Computed values

At the rVV10 level, neutral antisite sulfur on the tellurium sublattice (site 1 of 3) in In8Te3Se4S (space group Pm) (32-atom simulation cell, with respect to the elemental phases) shows a formation energy E_f of -0.59 eV.
According to DFT-PBEsol, a nitrogen substitutional on oxygen in CsK4CuO2Se (space group P4/mmm) (1/8 substitution) has a substitution energy E_sub of 4.42 eV.
According to DFT-HSE06, ZrNbTaAu2 (space group Cmcm) has a theoretical VBM–CBM gap of 0.00 eV.
According to DFT-HSE06, a gold substitutional on copper in MgCuIn4 (space group I4/mcm) (1/4 substitution) has a D(E) averaged from about 0.4 eV below to about 0.4 eV above EF of 0.251 states/eV per atom.